Calculated properties

amorphous InGaZnO4 of low density (4.75 g/cm³), Ga atom (bonded to 4 O; to 5 O without the defect; 2.03 Å from the defect) at an O vacancy (charge 0; the missing O was bonded to 3 In and 1 Ga; nearest metals In at 2.0 Å, Ga at 2.0 Å, In at 2.2 Å, In at 2.5 Å and Zn at 3.5 Å) by DFT-r2SCAN (remark: such values missed their lab check; a learned potential made the glass) → quadrupole coupling C_Q of ⁷¹Ga 11.3 MHz, field-gradient asymmetry η 0.54